DFT results

diamond cubic Si in Fd-3m, interstitial F atom, in the energetically most favorable arrangement on its migration route / HSE (remark: the same calculation in r2SCAN missed its lab check) / isotropic elastic dipole in charge state -1 with the Fermi level at the VBM (positive for lattice expansion): 3.3 eV